Compound	Symmetry	Case	Method	Remark	A(⁹¹Zr) principal value (smallest in magnitude) [MHz]	A(⁹¹Zr) principal value (middle in magnitude) [MHz]	⁹¹Zr principal hyperfine coupling constant of largest magnitude [MHz]
monoclinic ZrO₂	No. 14	substitutional chlorine on the oxygen site paired with substitutional tantalum on the zirconium site, charge +1, spin 1/2, on the O site with 3 Zr at a mean 2.09 Å, about C1 symmetry, nucleus: Zr with 7 O at 2.04 to 2.32 Å, 4.0 Å from the atom with the most spin	HSE06	hardly checked against measurements for such a metal; the isotropic part is numerically unsure by about 3 MHz; the isotropic part lacks core polarization	3.12	3.79	5.19